{"compound": "amorphous InGaZnO4", "system": "O atom (bonded to 1 In, 1 Ga and 2 Zn; 3.43 Å from the defect) at interstitial H (charge -1; as H on metal; nearest metals Ga at 1.6 Å, In at 2.1 Å, In at 2.7 Å, Zn at 3.3 Å and In at 3.4 Å)", "method": "r²SCAN", "remark": "not checked against measurements; a learned potential made the glass; usually not the lowest form at this charge; without the cell's charged background, about 0.2 eV higher per unit of positive charge; with the core hole its sign may differ", "initial-state ΔBE(O 1s) vs. the O mean in the defect-free film [eV]": -0.06, "initial-state oxygen 1s core-electron binding energy minus that of the same atom without the defect [eV]": -0.04}
{"compound": "clean AlN(10-10) surface with an adsorbed Au_2 cluster", "system": "most stable of the structures adsorbed flat", "method": "r2SCAN+rVV10", "smallest Au-Au separation within the cluster [Å]": 2.56, "nearest-neighbor distance to a surface N atom [Å]": 2.14, "net Bader charge of the cluster [e]": -0.54, "sum of the Hirshfeld spin moments of the cluster atoms [μB]": 0.0, "cluster–support adhesion energy, E_adh (gas-phase cluster fixed in the adsorbed geometry as reference, positive for binding) [eV]": 3.66}
{"compound": "unsupported 4-cation-layer HfO₂ (110) slab cleaved from the tetragonal P42/nmc phase", "system": "2 adsorbed H₂O per face per 26 Å² surface unit cell, indices based on a 3.6 × 3.6 × 5.2 Å unit cell", "method": "one-shot HSE06 on r2SCAN+rVV10 orbitals and geometries", "remark": "not checked against measurements; sensitive to the arrangement of H; the k-mesh can miss a band edge", "bulk-referenced electron affinity (average of the two surfaces) [eV]": 0.20}
{"compound": "Cu2Cd Laves phase", "space_group": "P63/mmc", "system": "r2SCAN structure", "method": "HSE06 + Boltzmann transport with a constant mean free path", "remark": "not checked against measurements", "transverse ordinary magnetoresistance Δρ/ρ0 (three-axis mean, B × mean free path = 100 T·nm) [%]": 5.0, "transverse ordinary magnetoresistance Δρ/ρ0 (three-axis mean, B × mean free path = 1000 T·nm) [%]": 80, "orbital contribution to the longitudinal magnetoresistance at Bλ = 100 T nm, averaged over x, y and z [%]": 2.8, "orbital contribution to the longitudinal magnetoresistance at Bλ = 1000 T nm, averaged over x, y and z [%]": 36}
{"compound": "elementary step CH₃CHC* + * → CH₂CHC* + H* on Mo(110)", "method": "harmonic transition-state theory on r2SCAN+rVV10//rev-vdW-DF2", "remark": "the same calculation in rev-vdW-DF2 missed its lab check on barriers", "200 °C forward rate constant, log10(k/s⁻¹)": 10.5, "300 °C forward rate constant, log10(k/s⁻¹)": 10.9, "400 °C forward rate constant, log10(k/s⁻¹)": 11.2, "base-10 logarithm of the per-site reverse rate constant in s⁻¹ at 300 °C and unit coverages": 5.2}
{"compound": "regular zinc-oxygen bond near the interface of amorphous Al₂O₃ on amorphous InGaZn₄O₇", "system": "0.1 Å into the amorphous InGaZn4O7 from interface 2, total charge 0, reaction: Zn-O + H2O → Zn-OH + H-O", "method": "r²SCAN", "remark": "one path at one site in one model; the bonds that change differ from those named; an end point may not be fully relaxed; the path dips below its end; not checked against measurements", "ΔE = E_final − E_initial [eV]": 0.47}
{"compound": "MoOCl4 adsorbed on bare RuAl(110)", "system": "coverage 1.00 per nm², intact", "method": "r2SCAN+rVV10", "remark": "at best metastable, as a reacted form is lower in r2SCAN+rVV10", "substrate deformation energy E_def,sub [eV]": 0.81, "adsorbate preparation energy [eV]": 3.72, "interaction energy between the distorted adsorbate and distorted surface [eV]": -8.80, "nonlocal correlation contribution to the adsorption energy (dispersion) [eV]": -0.75, "ΔE_ZPE on adsorption [eV]": 0.00, "ω_max of the adsorbate (harmonic) [1/cm]": 558}
{"compound": "clean Ru(0001)", "system": "surface Ru atom (bonded to 9 Ru, and to 2 C and Mg of the adsorbate; 0.1 Å above the adsorbate-free surface's top heavy atom; one of 2 alike) beside intact adsorbed MgCp2, areal coverage of 0.99 per square nanometer", "method": "r2SCAN on r2SCAN+rVV10 geometries", "remark": "partly dissociated, with a bond stretched by over 18%", "atoms-in-molecules (AIM) charge on Ru in the ground state [e]": 0.02, "net Bader charge of the core-ionized ruthenium atom, core-hole charge included [e]": -0.25}